DFT results

r²SCAN + spin-orbit coupling run on orthorhombic SnAg2Se3 (No. 44), positive charge carriers (holes) (remark: The undoped crystal's own electrons and holes change the coefficient by 10 μV/K or more up to 10²⁰ per cm³ at 300 K, up to 10²⁰ at 600 K and up to 10²⁰ at 900 K, and the second set's often at heavier doping and lower temperature too. Those values, of which some even have their sign reversed, hang on the overlap, and on giving electrons and holes the same relaxation time. r2SCAN can close a real gap) finished: Seebeck coefficient S at room temperature and doping concentration 1e+18 cm⁻³ = 4 μV K⁻¹, Seebeck coefficient S at room temperature and doping concentration 1e+19 cm⁻³ = 32 μV K⁻¹, Seebeck coefficient S at room temperature and doping concentration 1e+20 cm⁻³ = 117 μV K⁻¹, Seebeck coefficient S at room temperature and doping concentration 1e+21 cm⁻³ = 21 μV K⁻¹
r²SCAN + spin-orbit coupling run on Ba3CaSb2O9 (C2/c), electrons finished: Seebeck coefficient S at room temperature and doping concentration 1e+18 cm⁻³ = -394 μV K⁻¹, Seebeck coefficient S at room temperature and doping concentration 1e+19 cm⁻³ = -204 μV K⁻¹, Seebeck coefficient S at room temperature and doping concentration 1e+20 cm⁻³ = -67 μV K⁻¹
r²SCAN + spin-orbit coupling run on orthorhombic In2AgSbTe2 (No. 36), n-type carriers (remark: The undoped crystal's own electrons and holes change the coefficient by 10 μV/K or more up to 10¹⁸ per cm³ at 600 K and up to 10¹⁹ at 900 K, and the second set's often at heavier doping and lower temperature too. Those values hang on the gap, and on giving electrons and holes the same relaxation time. r2SCAN usually makes a gap too narrow. HSE06 gives these bands a gap of 0.35 eV) finished: Seebeck coefficient S at room temperature and doping concentration 1e+18 cm⁻³ = -175 μV K⁻¹, Seebeck coefficient S at room temperature and doping concentration 1e+19 cm⁻³ = -56 μV K⁻¹, Seebeck coefficient S at room temperature and doping concentration 1e+20 cm⁻³ = -75 μV K⁻¹
HSE06 + spin-orbit coupling run on θ-tantalum mononitride (No. 187), n-type carriers finished: Seebeck coefficient S at room temperature and doping concentration 1e+18 cm⁻³ = 0 μV K⁻¹, Seebeck coefficient S at room temperature and doping concentration 1e+19 cm⁻³ = -20 μV K⁻¹, Seebeck coefficient S at room temperature and doping concentration 1e+20 cm⁻³ = -105 μV K⁻¹, Seebeck coefficient S at room temperature and doping concentration 1e+21 cm⁻³ = -38 μV K⁻¹